Simulation summary

compound  space group  system  method  result
tribarium silicate  I4/mcm  conduction electrons  HSE06 + spin-orbit coupling  thermopower S with 1e+18 carriers/cm³ at room temperature -652 μV/K; thermopower S with 1e+19 carriers/cm³ at room temperature -455 μV/K; thermopower S with 1e+20 carriers/cm³ at room temperature -265 μV/K; thermopower S with 1e+21 carriers/cm³ at room temperature -95 μV/K
ordered Mg0.5Cd0.5Se  R3m  300 K  r2SCAN+rVV10  median free path ℓ of the phonons that carry heat 58 nm; thermal-conductivity-weighted median phonon group velocity 1.9 km s⁻¹; median lifetime of the phonons responsible for heat conduction 31 ps